DFT results

According to HSE12, a Sb_Ge center in GeSi6C [Amm2] (1 in 4) has a density of electronic states g(E) within roughly 0.4 eV on either side of the Fermi level of 0.093 states/eV per atom.

At the MS0 level, Bi substituting for Te (6-fold site) in AgTeO3 [P21/m] (1 in 8) shows a M_tot per cell of 0.999 μ_B and a largest single-site spin moment (m_max) of 0.372 μ_B.